alpha-Al2O3 in R-3c, interstitial Ir, charge +2, spin 1/2, about Ci symmetry, nucleus: Al with 6 O at 1.81 to 2.09 Å, 2.87 Å from the atom with the most spin, mean of 2 alike / PBEsol on HSE06 geometries (remark: the isotropic part lacks core polarization) / ²⁷Al Fermi contact coupling A$_{iso}$: -2.04 MHz / ²⁷Al dipolar hyperfine coupling b (A$_∥$ = a$_{iso}$ + 2b): 0.67 MHz
wurtzite AlN in P63mc, Mo on Al's site, charge -1, spin 2, about C1 symmetry, nucleus: Al with 4 N at 1.82 to 1.91 Å, 3.21 Å from the atom with the most spin / HSE06 (remark: the isotropic part lacks core polarization) / ²⁷Al Fermi contact coupling A$_{iso}$: 6.32 MHz / ²⁷Al dipolar hyperfine coupling b (A$_∥$ = a$_{iso}$ + 2b): -0.46 MHz